DFT results

Q: What does PBE give for Pt₃NiGeSi₃ (Pm, #6) (biaxially strained by -3.6% in the (010) plane, cell otherwise fixed)?
A: The mean density of states in a window of roughly ±0.2 eV centred on E_F is 0.268 states/eV per atom, the strain energy is 49.76 meV/atom and the average in-plane stress (tensile positive) is -16.17 GPa.

Task: estimate the PBE+D3(BJ) result for Zn₂SSe (P-4m2, #115).
Answer: volume per atom 21.0 Å³ per atom

Task: estimate the LAK result for Au₂Sc (I4/mmm, #139).
Answer: mean density of states in a window of roughly ±0.2 eV centred on E_F 0.351 states/eV per atom and average v_F 6.105 10⁵ m/s

Task: estimate the PBE result for ZrHfCN (P4/mmm, #123) (at a pressure of 3 GPa) (remark: without LO-TO splitting).
Answer: highest Γ-point phonon frequency 548 cm-1